Computed values

Ni3Si4Ti2 (Cmce)
functional: DFT (PBEsol)
formation enthalpy: -0.79 eV per atom

Pd3Te (I-4)
functional: HSE06 hybrid DFT
remark: doubtful: it includes the strain energy of another functional's geometry
formation enthalpy: -0.45 eV per atom

AsB2Ga4N4P (Cm)
functional: vdW-DF-cx
remark: doubtful: it includes the strain energy of another functional's geometry
formation enthalpy: -0.43 eV per atom

Co2FeNi2 (I4mm)
functional: DFT (PBEsol)
formation enthalpy: -0.01 eV per atom

HfO12Sc6Zr (Pm)
functional: r2SCAN meta-GGA
formation enthalpy: -3.68 eV per atom

GeScSe3 (Cmc2_1), two-dimensional crystal, 1 layer
functional: HSE06 hybrid DFT
remark: doubtful: it includes the strain energy of another functional's geometry
formation enthalpy: -1.01 eV per atom

CuHfTi (I4mm)
functional: vdW-DF2
remark: doubtful: it includes the strain energy of another functional's geometry
formation enthalpy: -0.11 eV per atom

Bi4Li4S3Se (Cm)
functional: r2SCAN meta-GGA
formation enthalpy: -0.81 eV per atom

AuIn2Pd2 (P4/mbm)
functional: MACE-MPA-0 (machine-learned potential)
formation enthalpy: -0.38 eV per atom

Al4Mo2Sc (I4/mmm)
functional: r2SCAN meta-GGA
formation enthalpy: -0.41 eV per atom

IrRuCo2Ni4Al8 (Fmm2)
functional: PET-OMat-S (machine-learned potential)
formation enthalpy: -0.68 eV per atom

AgAl3Ca3Mg2Tl6 (F222)
functional: r2SCAN meta-GGA
formation enthalpy: -0.16 eV per atom

Ca4CdCu3O8 (I4/mmm)
functional: r2SCAN meta-GGA
formation enthalpy: -1.99 eV per atom

YCoSn (Pnma)
functional: HSE06 hybrid DFT
remark: doubtful: it includes the strain energy of another functional's geometry
formation enthalpy: -0.36 eV per atom

W3Mo2S5Se5 (Cm), sheet, 1 layer
functional: rVV10
formation enthalpy: -0.63 eV per atom

BaSiSnSrZn2 (P3m1)
functional: r2SCAN+SOC
remark: doubtful: it includes the strain energy of another functional's geometry
formation enthalpy: -0.54 eV per atom

CGeSi2 (Pmn2_1)
functional: WC
remark: doubtful: it includes the strain energy of another functional's geometry
formation enthalpy: 0.25 eV per atom

As3Cd2PSi2 (C2)
functional: r2SCAN+D4
remark: doubtful: it includes the strain energy of another functional's geometry
formation enthalpy: -0.21 eV per atom

Hf5CuZn4 (P4/mmm)
functional: DFT (PBEsol)
formation enthalpy: -0.19 eV per atom

AlIn4P3Sb2 (Imm2)
functional: r2SCAN meta-GGA
formation enthalpy: -0.33 eV per atom

BaIPb (R-3m)
functional: rev-vdW-DF2
formation enthalpy: -1.27 eV per atom

AlTi2Zn (P4/mmm)
functional: r2SCAN meta-GGA
formation enthalpy: -0.34 eV per atom

AgMg5Sn4 (P4/mmm)
functional: r2SCAN meta-GGA
formation enthalpy: -0.09 eV per atom

Ge3O4SiSr12 (Pm)
functional: DFT (PBEsol)
formation enthalpy: -1.46 eV per atom

AgCuScY (F-43m)
functional: DFT (PBEsol)
formation enthalpy: -0.24 eV per atom

In3GaAl2P6 (C222)
functional: rSCAN
remark: doubtful: it includes the strain energy of another functional's geometry
formation enthalpy: -0.52 eV per atom

FeMnNi3Pd2Pt (Pm)
functional: r2SCAN meta-GGA
formation enthalpy: -0.11 eV per atom

GaIn3SSe3 (Pmc2_1), two-dimensional crystal, 1 layer
functional: PET-OMat-S+D3(BJ) (machine-learned potential)
formation enthalpy: -0.46 eV per atom

AuHfNTi (Cmcm)
functional: PET-MAD-S 1.6 (machine-learned potential)
formation enthalpy: -1.30 eV per atom

MgO6Sc2Sn (P-3m1)
functional: r2SCAN meta-GGA
formation enthalpy: -2.83 eV per atom

Ir2S3 (Pbcn)
functional: r2SCAN+SOC
remark: doubtful: it includes the strain energy of another functional's geometry
formation enthalpy: -0.52 eV per atom
expt.: formation enthalpy = -234 kJ/mol

ordered RbCl0.8I0.2 (C2/m)
functional: LAK
remark: doubtful: it includes the strain energy of another functional's geometry
formation enthalpy: -2.19 eV per atom